Computed values

According to ωB97X-D3(BJ), gaseous Ge(OAc)2 (name: bis(acetato)germanium) has a minimum center–ligand bond length r(Ge–O) of 1.963 angstrom, a max. central atom-ligand distance d(Ge-O) of 2.228 angstrom, a smallest O–Ge–O bond angle of 62 ° and a widest angle at germanium between two Ge–O bonds of 133 °.
According to ωB97M-V/SMD//B3LYP-D4 with 12 explicit outer waters, the aqueous equilibrium [CrO3Cl]⁻ + Cl⁻ + H⁺ ⇌ [CrO2Cl2(OH)]⁻ (remark: not checked against measurements, and ωB97M-V/SMD's mean absolute error on binding constants is 1.8 log units; a species often fell apart among outer waters) has a base-10 logarithm of the equilibrium constant at 25 °C of -11.7 and a ΔrG⦵(25 °C) of 67.0 kJ mol⁻¹.